Calculations on a freestanding sheet of Sb2 Se2 Te1 with PBE (remark: doubtful) yield an electron affinity χ of 4.7 eV.